Compound  Space group  Functional  Theoretical band gap [eV]
K$_2$Ag$_2$TiTe$_4$  P4$_2$/mcm, #132  HSE06 hybrid DFT  1.45